First-principles data

DFT (PBEsol) gives the (10-10) surface of hexagonal Na3Bi (P63/mmc) (9.4 Å film) a mean NN distance of 3.018 Å, a z_max − z_min of the slab's atomic positions of 7.587 Å and a closest atom–atom distance of 2.926 Å.

DFT (PBE) gives the (10-10) surface plane of titanium iron sulfide (TiFeS2) (P-3m1) (t_film = 5.8 Å) a mean NN distance of 2.379 Å, a z_max − z_min of the slab's atomic positions of 4.781 Å and a closest atom–atom distance of 2.344 Å.

DFT (PBE) gives the (010) surface of Mo2AsP (Pmc21) (12.8 Å film) a mean NN distance of 2.439 Å, a z_max − z_min of the slab's atomic positions of 11.42 Å and a closest atom–atom distance of 2.335 Å.

DFT (PBEsol) predicts that the (001) surface plane of orthorhombic PtSi (Pnma) (t_film = 11.8 Å) has a mean NN distance of 2.403 Å, a z_max − z_min of the slab's atomic positions of 10.82 Å and a closest atom–atom distance of 2.365 Å.

DFT (PBEsol) predicts that the (110) surface plane of RuAl2Co intermetallic (Fm-3m) (t_film = 8.2 Å) has a mean NN distance of 2.486 Å, a z_max − z_min of the slab's atomic positions of 6.224 Å and a closest atom–atom distance of 2.452 Å.

DFT (PBE) predicts that the (11-20) surface plane of KCaCO3F (P-6m2) (t_film = 7.7 Å) has a mean NN distance of 1.781 Å, a z_max − z_min of the slab's atomic positions of 7.252 Å and a closest atom–atom distance of 1.268 Å.

DFT (PBE) gives the (110) surface plane of hafnium tantalum niobium carbide (Hf2TaNbC4) (P4/mmm) (t_film = 6.8 Å) a mean NN distance of 2.220 Å, a z_max − z_min of the slab's atomic positions of 4.618 Å and a closest atom–atom distance of 2.103 Å.

PBE+D3(BJ) gives a 2D sheet of tungsten molybdenum telluride (WMoTe4) (Pmn21) (3-layer) a mean NN distance of 2.734 Å, a separation of the outermost nuclei along the surface normal of 17.57 Å and a mean interlayer distance of 6.720 Å.